First-principles data

We ran LAK on r²SCAN geometries on an O atom (bonded to 2 In and 1 Zn; 3.64 Å from the defect) at interstitial H (charge -1; as a hydroxyl; nearest metals Ga at 2.5 Å, Zn at 2.6 Å, Ga at 2.6 Å, In at 2.8 Å and Ga at 3.0 Å) in melt-quenched amorphous InGaZnO4 (quench rate 270 K/ps) (remark: such values missed their lab check; a learned potential made the glass; metals trap two of the electrons, and in HSE06 such forms are almost never as stable as charge +1; includes a lasting rearrangement of the glass; the sign means little, as η is near 1) and found that its ¹⁷O NMR quadrupolar coupling parameter C_Q is -4.84 MHz.